Computed values

compound	symmetry	case	functional	remark	result
La₃Y₃Au₄Zn₂	I4/mmm	-	hybrid DFT (HSE06)	-	density of states N(E) averaged over approximately E_F ± 0.4 eV 0.592 states/eV per atom; frequency of the highest optical mode at Γ in the computed cell 150.8 cm-1; mixing energy relative to Y₃Au₂Zn and La₃Au₂Zn in the P4/mmm structure 20.65 meV atom⁻¹
MoRu2	I4/mmm	-	TASK	-	theoretical energy band gap 0.00 eV
KNaZr₂O₆	Cm	-	SevenNet-0 (machine-learned potential)	-	atomic volume 14.6 A^3/atom
Ba2OsBiO6	R-3	+0.75% uniaxial strain along [1-100]	DFT-PBEsol	not the ground state	net magnetization 0.30 μB/atom